{"compound": "Zr2CN", "space_group": "P4/mmm, #123", "method": "PET-OMat-S (machine-learned potential)", "cell volume per atom [Å³ per atom]": 12.6}